Simulation summary

When monoclinic rubidium dihydrogen orthophosphate (P2_1/c) is calculated with r²SCAN shifted to the HSE06 gap, the refractive index along the b axis at 589 nm is 1.50, the 589 nm index of refraction with vibration direction approximately normal to (100) is 1.52 and the n at 589 nm along the indicatrix axis 8° from the crystallographic c axis is 1.53. Measurements on RbH2PO4 (I-42d) find a refractive index of 1.5053 (single crystal, at 633 nm, in the basal plane). We ran r²SCAN+rVV10 shifted to the HSE06 gap on NaMnScTe3 (Cmcm) and found that its refractive index for 589 nm light polarised parallel to the a-axis is 4.63, its refractive index along the b axis at 589 nm is 3.30 and its c-axis refractive index at 589 nm is 4.26. When the thallium tin selenide Tl4SnSe4 (P2_1/c) is calculated with r²SCAN+rVV10 shifted to the HSE06 gap, the refractive index for 589 nm light polarised at an angle of 30° to the a-axis is 3.72, the refractive index along the b axis at 589 nm is 3.84 and the n at 589 nm along the indicatrix axis 42° from the crystallographic c axis is 3.92. We ran r²SCAN+U shifted to the HSE06 gap on the barium silver nickel fluoride Ba2AgNi3F12 (C2/m) and found that its principal refractive index at 589 nm (axis nearly normal to the ab plane) is 1.48, its refractive index along the b axis at 589 nm is 1.48 and its refractive index for 589 nm light polarised at an angle of 3° to the a-axis is 1.70. We ran r²SCAN+U shifted to the HSE06 gap on zinc manganese oxide (I4_1/a) and found that its refractive index for 589 nm light polarised normal to the c axis is 2.24 and its c-axis refractive index at 589 nm is 2.49. Measurements on ZnMn2O4 (hetaerolite, I41/amd) find a refractive index of 2.34 (at 589 nm, in the basal plane) and a refractive index of 2.1 (at 589 nm, along c). We ran r²SCAN shifted to the HSE06 gap on YSbO4 (I4_1/a) and found that its refractive index for 589 nm light polarised normal to the c axis is 2.00 and its c-axis refractive index at 589 nm is 1.96. We ran r²SCAN shifted to the HSE06 gap on BaSrMo2O8 (I-4m2) and found that its refractive index for 589 nm light polarised normal to the c axis is 1.86 and its c-axis refractive index at 589 nm is 1.96. We ran r²SCAN+rVV10 shifted to the HSE06 gap on C16H11N3O2 (P-1) and found that its refractive index for 589 nm light polarised at an angle of 18° to the a-axis is 1.61, its principal refractive index at 589 nm (23° from b) is 2.03 and its n at 589 nm along the indicatrix axis 12° from the crystallographic c axis is 2.48.